crystal & symmetry & system & theory & remark & result \\
\hline
one CO molecule on free-standing monolayer h-BN with a ten-atom hole (two fused rings) whose 8 rim atoms each carry one H & - & the relaxed defect's two sides differ, and one is called the upper & RPBE-D3(0) on r2SCAN+rVV10 geometries & r2SCAN+rVV10 missed its lab check on the few such cases measured; partly strain, at r2SCAN+rVV10's lattice constant; only a gas that has settled in a well meets a barrier & energy at the top of the permeation barrier, measured from the gas-phase level -0.036 eV \\
baddeleyite-type HfO$_{2}$ & - & indium at the hafnium position complexed with an oxygen vacancy (In$_{Hf}$–V$_{O}$), charge -2, spin 1/2, on the O site with 3 Hf at a mean 2.08 Å, about C1 symmetry, nucleus: O with 4 Hf at 2.13 to 2.26 Å, 2.2 Å from the atom with the most spin & HSE06 & - & ¹⁷O HFC principal value A$_{ii}$ (lowest in magnitude) 3.06 MHz; intermediate-magnitude principal value of the ¹⁷O hyperfine tensor 4.80 MHz; oxygen-17 hyperfine interaction tensor eigenvalue farthest from zero -14.5 MHz; core-polarisation term of the isotropic ¹⁷O HFCC 3.45 MHz \\
Ir(111)-(2×2) with 0.25 ML of O in fcc sites & - & intact adsorbed SiH2Cl2, adsorbed at a surface density of 0.98 × 10¹⁴ per cm² & r2SCAN on r2SCAN+rVV10 geometries & at best metastable, as a reacted form is lower & work function Φ of the adsorbate/substrate system 5.14 eV \\
gaseous Mg(NH2)2 & - & name: diamidomagnesium & ωB97M-V without VV10//ωB97X-D3(BJ) & - & electric dipole moment 0.01 D \\
Ti$_{3}$B$_{4}$ & #71 & - & r2SCAN & not checked against measurements & ballistic conductance per unit area across the (111) plane 0.611 ×10¹⁵ S/m²; orientation-averaged ballistic conductance per unit area 0.536 ×10¹⁵ S/m² \\
primitive tetragonal YRh$_{4}$B$_{4}$ & - & r2SCAN-optimized geometry & LAK + Boltzmann transport with a constant mean free path & the same calculation in r2SCAN missed its lab check & apparent carrier concentration from the magnitude of the mean Hall coefficient at 295 K 3.90 ×10²² cm⁻³; Hall mobility at 295 K normalized to a 1 nm mean free path 1.17 cm² V⁻¹ s⁻¹ \\
gas-phase reaction Ga(NEt2)3 + NH3 → Ga(NH2)(NEt2)2 + HNEt2 & - & - & r2SCAN-D4//PBE0-D3(BJ) & not checked against measurements; the saddle lies below the separated products; the reactants first form a complex; the barrier from the reactants' complex may be much higher & enthalpy of activation at 298 K (one step, relative to separated reactants) -16.8 kJ mol⁻¹ \\
rutile SnO2 & P42/mnm & Ge on Sn's site & r2SCAN with HSE06 band edges & - & most positive thermodynamically stable charge state 1 e; lowest stable net charge 0.00 e \\
isolated neutral Mo–Hg atom pair & - & most stable electronic state found within the spin-unrestricted approach & scalar-relativistic r2SCAN & - & number of unpaired electrons (n$_{α}$ − n$_{β}$) at r = 0.9 Å 4; number of unpaired electrons (n$_{α}$ − n$_{β}$) at r = 1 Å 2; number of unpaired electrons (n$_{α}$ − n$_{β}$) at r = 1.1 Å 2; number of unpaired electrons (n$_{α}$ − n$_{β}$) at r = 1.2 Å 2; number of unpaired electrons (n$_{α}$ − n$_{β}$) at r = 1.3 Å 4; number of unpaired electrons (n$_{α}$ − n$_{β}$) at r = 1.4 Å 4 \\
amorphous SiO$_{2}$ surface with an OH density of 4.1 nm⁻² & - & reaction O-H* + MoCp2H2 → O-MoH(C5H5)2* + H2 (MoCp2H2 = bis(cyclopentadienyl)dihydridomolybdenum) at a full inhibitor layer of bis(dimethylamino)dimethylsilane (bound by SiMe2(NMe2)2 + H* → SiC4H12N* + C2H7N; 2.1 per nm²), less one molecule per cell,, 1.45 nm² supercell, gas pressure 10 Pa & transition-state theory on optB88-vdW//r2SCAN+rVV10 & not checked against measurements; a spectator ligand has slipped on or left its metal; includes a rearrangement of the surface; one patch of a glass that a learned potential made; the reference layer relaxed to a lower form; the slab has a lower form; with estimated vibrations & log10 of net reaction events per site per second at 150 °C, disregarding competing reactions -19.2; log10 of net reaction events per site per second at 250 °C, disregarding competing reactions -15.6; log10 of net reaction events per site per second at 350 °C, disregarding competing reactions -13.2 \\
O vacancy occupied by a single H atom in amorphous In-Ga-Zn-O (In:Ga:Zn = 1:2:1) & - & site average & r2SCAN + transition-state theory & a learned potential made the glass; not checked against measurements; in r2SCAN it would probably ionise first at some sites & log10 of the rate in Hz at 100 °C for the lowest-barrier hop that takes H off a metal and into a hydroxyl, charge +1 -2.2; log10 of the rate in Hz at 250 °C for the lowest-barrier hop that takes H off a metal and into a hydroxyl, charge +1 2.2; log10 of the rate in Hz at 400 °C for the lowest-barrier hop that takes H off a metal and into a hydroxyl, charge +1 4.7 \\
diamond cubic Si & #227 & nitrogen on a lattice site (N$_{Si}$), +1 charge state, 1 × 10²⁰ defects per cm³, excluding phonon scattering by free carriers & r2SCAN + T-matrix and Boltzmann transport & this method missed its lab check on dopants that give free carriers & phonon heat conductivity at a temperature of 200 K 206 W m⁻¹ K⁻¹; phonon heat conductivity at a temperature of 400 K 89.3 W m⁻¹ K⁻¹; phonon heat conductivity at a temperature of 600 K 58.0 W m⁻¹ K⁻¹ \\
TiN & #225 & Cl trapped at a vacancy of Ti, Cl with 6 N and 4 Ti neighbors, including Ti vacancy formation, chemical potentials from gaseous Cl$_{2}$ for Cl and the pure element for Ti & r2SCAN+rVV10 on rescaled r2SCAN geometries & not checked against measurements & dissolution energy neglecting zero-point vibrations 8.80 eV; ZPE-corrected solution energy (ZPE from r2SCAN) 8.85 eV \\
B3 AlP & - & germanium at the aluminum position (Ge$_{Al}$), +1 charge state, 1 × 10²⁰ defects per cm³, excluding phonon scattering by free carriers & r2SCAN + T-matrix and Boltzmann transport & this method missed its lab check on dopants that give free carriers & phonon thermal conductivity at room temperature with the defect's mass mismatch but unchanged force constants 62.3 W m⁻¹ K⁻¹ \\
non-crystalline AlN & - & reaction Al-N + H2 → Al-H + H-N of one molecule with one Al-N bond, one reaction site selected for a low transition state, bond length 2.04 Å, 4 N on the attacked Al, 4 Al on the leaving N, angles to that bond at N of 87°, 114° and 116° & PBE0-D3(BJ) on r2SCAN+rVV10 geometries & barely checked against measurements; a learned potential made the glass; probably about 0.2 eV too low, to judge by coupled cluster on molecules; the search is unsure in glasses with a metal & saddle-point energy (isolated molecule + pristine glass taken as zero) 0.60 eV; E$_{a}$ (from the molecule's lowest state next to the bond) 0.34 eV \\
amorphous TiO$_{2}$ surface with an OH density of 4.1 nm⁻² & - & reaction O-H* + TiCl4 → O-TiCl3* + HCl, 1.46 nm² supercell, gas pressure 10 Pa & transition-state theory on HSE06-D3(BJ)//r2SCAN+rVV10 & r2SCAN+rVV10 missed its lab check on sticking probabilities; a higher saddle may lie on the way; one patch of a glass that a learned potential made & log10 of the rate constant of the reverse reaction in s⁻¹ at 250 °C 10.7; log10 of the probability of reaction per gas-surface collision at 250 °C 0.0 \\